First-principles data

1. K4BeP2 (R-3m): PBEsol+D3 (remark: doubtful: it includes the strain energy of another functional's geometry) formation energy per atom -0.4 eV/atom
2. orthorhombic CaMgAsI (Pmm2): MS2 formation energy per atom -1.0 eV/atom
3. hexagonal Pd6GeSi2 (P-62m): DFT (r2SCAN) formation energy per atom -0.6 eV/atom
4. La5Si3 (I4/mcm): MACE-MPA-0 (machine-learned potential) formation energy per atom -0.6 eV/atom
5. rhombohedral magnesium calcium mercury oxide (Mg2CaHgO4) (R3m): PBE+D3(BJ) formation energy per atom -2.1 eV/atom
6. hexagonal sodium chromium phosphide (Na6CrP4) (P6_3mc): DFT-PBE formation energy per atom -0.4 eV/atom
7. orthorhombic PTaO4 (Cmmm): MACE-MPA-0+D3(BJ) (machine-learned potential) formation energy per atom -2.1 eV/atom
8. orthorhombic nickel copper silicide (Ni3Cu3Si2) (Pmm2): r²SCAN+rVV10 (remark: doubtful: it includes the strain energy of another functional's geometry) formation energy per atom -0.2 eV/atom
9. rhombohedral scandium gallium boride (ScGa3B3) (R3m): DFT (r2SCAN) (remark: doubtful: it includes the strain energy of another functional's geometry) formation energy per atom 0.2 eV/atom
10. IrCo3Si4 (Pm): MACE-MPA-0 (machine-learned potential) formation energy per atom -0.6 eV/atom
11. hexagonal intermetallic Ba2Eu2Al5 (P6_3/mmc): PBE+U formation energy per atom -0.2 eV/atom
12. Ti2Se (P-3m1): DFT-PBEsol formation energy per atom -0.7 eV/atom
13. monoclinic Nb3AsP2 (Cm), Cm ordered phase, 42% dissimilar pairs: LAK (remark: doubtful: it includes the strain energy of another functional's geometry) formation energy per atom -0.9 eV/atom
14. cubic intermetallic Pt3Au (Pm-3m): PET-OMAD-S (machine-learned potential) formation energy per atom 0.1 eV/atom
15. CdMnTe2 (Cm): DFT (r2SCAN) formation energy per atom -0.6 eV/atom
16. cubic perovskite BaMnO3: RPBE (remark: doubtful: it includes the strain energy of another functional's geometry) formation energy per atom -2.1 eV/atom
17. YSc2Al2N5 (Imm2): DFT (LDA) formation energy per atom -1.7 eV/atom
18. rhombohedral ordered TiGe0.25Si0.75 (R3): DFT (LDA) formation energy per atom -0.6 eV/atom
19. trigonal intermetallic AgNiPdSn (P3m1): DFT (r2SCAN) (remark: doubtful: it includes the strain energy of another functional's geometry) formation energy per atom 0.2 eV/atom
20. cubic strontium tungsten oxide (SrWO3) (Pm-3m): DFT (r2SCAN) formation energy per atom -2.6 eV/atom
21. Al2GaP3 (P3m1): SevenNet-l3i5 (machine-learned potential) formation energy per atom -0.6 eV/atom
22. monoclinic ordered Si0.5Ge0.5F4 (C2/m): PET-MAD-S 1.6+D3(BJ) (machine-learned potential) formation energy per atom -2.9 eV/atom
23. monoclinic In2AlNAs2 (Cm): DFT-PBE formation energy per atom -0.2 eV/atom
24. monoclinic vanadium zirconium sulfide (VZrS4) (P2/m): DFT-PBE (remark: doubtful: it includes the strain energy of another functional's geometry) formation energy per atom -1.2 eV/atom